Crystal	Symmetry	System	Method	Remark	Result
TaV2 Laves phase	Fd-3m, #227	Bi_Ta defect, with 12.5% bismuth	r2SCAN	-	density of states within about 0.4 eV of the Fermi level 1.046 states/eV per atom
C2NaO2	P21/c, #14	N_O defect (4-fold site), with 6.25% nitrogen	HSE06	-	calculated widest gap near the Fermi level 2.089 eV; calculated gap between filled and empty levels 2.089 eV; net spin moment of the cell 1 μB; largest spin moment on one atom 0.333 μB
CrN5Nb4	I4/m, #87	(100) surface, film 13.7 angstroms in thickness	PBEsol	-	net magnetic moment 0.14 μB/atom
NSSc4	C2/m, #12	-	vdW-DF2	-	density of states within about 0.4 eV of the Fermi level 0.719 states/eV per atom
Zr2TiAl3	P63/mmc	(10-10) surface, 4.7 Å film	EAM (force field)	-	surface energy 1.19 J/m2
As3Ga2In	Pmm2, #25	Fe_Ga defect (site 1 of 3), 1 out of 8	PBEsol	doubtful: the moment doesn't fit the electron count, so bands are partly filled on this k-mesh	net spin moment of the cell 3.766 μB; largest spin moment on one atom 2.887 μB
BiCsNa2	P-3m1, #164	(10-11) surface, film 8.9 angstroms in thickness	r²SCAN+SOC	-	electron affinity 2.33 eV
RuTa3	Pm-3n, #223	neutral N_i defect, 32 atoms/cell	PBEsol	-	density of states within about 0.4 eV of the Fermi level 0.612 states/eV per atom
IrNb8	I4/mmm, #139	(100) surface, film 9.7 angstroms in thickness	MS1	-	work function 3.64 eV
ordered GaTeBr0.5I0.5	Cm, #8	neutral He_i defect, 36 atoms/cell	r²SCAN+D3(BJ)	-	largest shift of a host atom 0.114 Å
As4PdPt	P21/c, #14	(001) surface, film 6.0 angstroms in thickness	PBEsol	-	electron affinity 4.75 eV
GdRu2B2	Fddd	(010) surface, 6.7 Å film	HSE06	doubtful: it includes the strain energy of another functional's geometry	surface energy 2.21 J/m2
AsNaSr	F-43m, #216	(110) surface, film 10.1 angstroms in thickness	HSE06	-	electron affinity 2.44 eV
Ac2S2Te	P-3m1	(11-20) surface, 9.7 Å film	r²SCAN+SOC	-	surface energy 0.69 J/m2
AgSb3	R-3m	-	PBEsol	-	density of states within about 0.2 eV of the Fermi level 0.491 states/eV per atom; mean Fermi velocity 10.31 10⁵ m/s
Pt2CuAl	Pmmm	-	r2SCAN	-	density of states within about 0.4 eV of the Fermi level 0.236 states/eV per atom
Al6CoGa2	Immm, #71	(001) surface, film 18.7 angstroms in thickness	PBEsol	-	calculated band gap 0.00 eV
Br6CaNa2Sn	R3, #146	-	HLE16	-	calculated widest gap near the Fermi level 4.159 eV; calculated gap between filled and empty levels 4.159 eV
BeZnS2	Cm	(010) surface, 7.2 Å film	HSE06	-	mean distance to the nearest neighbour 2.113 Å; distance between the film's outermost nuclei 5.873 Å; shortest distance between two atoms 2.017 Å
AgAuCu2F12	C2	-	SevenNet-l3i5 (machine-learned potential)	-	volume 13.0 Å³/atom
ScHfPd4Ga2	P-6m2	-	r2SCAN	-	lattice constant a 4.271 Å; lattice constant c 8.554 Å
BaIn4IrRh2	R-3m, #166	(10-10) surface, film 6.5 angstroms in thickness	r²SCAN+SOC	doubtful: it includes the strain energy of another functional's geometry	surface energy 1.19 J/m2
Ba3In2Bi4	-	(010) film, about 7 Å thick (on the ordered crystal's own axes), with Al for the outermost In	HSE06	-	ionization energy 3.27 eV
Ba2CoNZn	P4/mmm, #123	Ir_Co defect, 1 out of 6	r2SCAN	-	density of states within about 0.4 eV of the Fermi level 0.583 states/eV per atom